At the GFN1-xTB (tight binding) level, trigonal Ga2AlAs3 (gallium aluminum arsenide) in P3m1 (-2.4% biaxial strain in the (10-10) plane, other dimensions held) (remark: without LO-TO splitting) shows a top zone-centre optical mode of 357 1/cm.